First-principles data

crystal, space group, method, remark, result
Ti6NbN7, R-3m, DFT-PBE, -, single-crystal elastic constant C33 485.4 GPa; single-crystal elastic constant C44 204.3 GPa
Cd4SeSTe2, Pm, PET-OMat-S (machine-learned potential), -, Voigt–Reuss–Hill shear modulus 13.68 GPa; Young's modulus (Voigt–Reuss–Hill average) 36.85 GPa; polycrystalline Poisson's ratio ν (Hill average) 0.347; isotropic aggregate VP 3.321 km/s; shear sound speed (polycrystalline) 1.609 km/s; elastic-constant Debye temperature TD 169.5 K
LuMn4B3O10, Cm, DFT-r2SCAN, -, maximum spin magnetic moment on a single atom 4.580 μB
MgZnSSe, P3m1, AM05, doubtful: it includes the strain energy of another functional's geometry, formation energy per atom -0.99 eV/atom